Calculated properties

atomic O on the Al-terminated γ-TiAl(110) surface (indices of the four-atom cell, the most weakly bound atom of an adsorbed layer of 10.2 O atoms/nm² (7 per cell), with the others left on the surface, most stable site) was studied in rev-vdW-DF2, where its height of O above the clean surface's top atoms equals 0.05 Å, its distance from O to the nearest Al equals 1.88 Å, its distance from O to the nearest Ti equals 2.15 Å, its distance from O to the nearest other O of the layer equals 2.84 Å and its Bader charge of O equals -1.59 e.
the transition state for O diffusion into Ti(0001) (between the most favorable on-surface site and the most favorable site in the first 2.15 Å below the surface, 1.9 O atoms/nm²) was studied in rev-vdW-DF2 (remark: magnetic, but relaxed without spin), where its height of O above the clean surface's top atoms equals -0.24 Å, its distance from O to the nearest Ti equals 1.93 Å and its Bader charge of O equals -1.37 e.
interstitial oxygen just below the Si/Ti-terminated (0001) surface of Ti₅Si₃ (O in its lowest-energy position at 2.15–4.3 Å depth, 2.1 atoms nm⁻²) was studied in rev-vdW-DF2, where its height of O above the clean surface's top atoms equals -3.85 Å, its distance from O to the nearest Ti equals 2.15 Å and its Bader charge of O equals -1.38 e.
Within rev-vdW-DF2, atomic O on the stepped Ir(211) surface (the most weakly bound atom of an adsorbed layer of 5.5 O atoms/nm² (4 per cell), with the others left on the surface, most stable site) is found to have a height of O above the clean surface's top atoms of 1.50 Å, a distance from O to the nearest Ir of 1.94 Å, a distance from O to the nearest other O of the layer of 2.73 Å and a Bader charge of O of -0.64 e.
Within rev-vdW-DF2, the transition state for diffusion of O into the Si-terminated tetragonal MoSi2(112) surface (the most weakly bound atom of an adsorbed layer of 9.7 O atoms/nm² (8 per cell), with the others left on the surface, between its most stable site up to 2.15 Å deep and that 2.15 to 4.3 Å deep) (remark: the layer reconstructs the surface, and other reconstructions may be lower) is found to have a height of O above the clean surface's top atoms of -2.05 Å, a distance from O to the nearest Si of 1.68 Å, a distance from O to the nearest Mo of 2.08 Å, a distance from O to the nearest other O of the layer of 3.11 Å and a Bader charge of O of -1.57 e.
the transition state for diffusion of O into the Si-terminated TaSi2(10-12) surface (the most weakly bound atom of an adsorbed layer of 9.8 O atoms/nm² (10 per cell), with the others left on the surface, between its most stable site up to 2.15 Å deep and that 2.15 to 4.3 Å deep) was studied in rev-vdW-DF2 (remark: the saddle leads to a state with a displaced host atom), where its height of O above the clean surface's top atoms equals -2.21 Å, its distance from O to the nearest Si equals 1.74 Å, its distance from O to the nearest Ta equals 2.01 Å, its distance from O to the nearest other O of the layer equals 2.82 Å and its Bader charge of O equals -1.39 e.
Within rev-vdW-DF2, an interstitial O atom beneath the Al₃Ta(110) surface with Al termination (O in its lowest-energy position at 2.15–5 Å depth, 1.4 atoms nm⁻²) is found to have a height of O above the clean surface's top atoms of -3.83 Å, a distance from O to the nearest Al of 1.95 Å, a distance from O to the nearest Ta of 2.11 Å and a Bader charge of O of -1.84 e.